Computed values

Compound; Case; Functional; Remark; NQCC C_Q for ¹⁷O [MHz]; Quadrupolar asymmetry parameter ηQ
amorphous In-Ga-Zn oxide (In:Ga:Zn = 5:1:3); "O atom (bonded to 1 In and 3 Zn; 3.43 Å from the defect) at an O vacancy with one H 3.0 Å away (charge -1; as H on metal; the missing O was bonded to 1 Ga and 2 Zn; the metals nearest to the vacant site are Ga at 1.6 Å, Zn at 1.7 Å, Zn at 2.0 Å, Zn at 3.0 Å and Zn at 3.2 Å)"; r2SCAN meta-GGA; "such values missed their lab check; a learned potential made the glass; it may ionize in a larger cell; metals trap two of the electrons, and in HSE06 such forms are almost never as stable as charge +1"; -4.67; 0.82